{"compound": "6R-tantalum diselenide", "system": "biaxially strained by -0.5% in the (0001) plane", "method": "rVV10", "density of states within about 0.2 eV of the Fermi level [states/eV per atom]": 0.662, "energy relative to the unstrained cell [meV/atom]": 0.615, "mean in-plane stress, positive in tension [GPa]": -0.834}
{"compound": "rhombohedral Ti3FeTe6", "space_group": "R-3, no. 148", "method": "r2SCAN+rVV10", "density of states within about 0.2 eV of the Fermi level [states/eV per atom]": 0.643}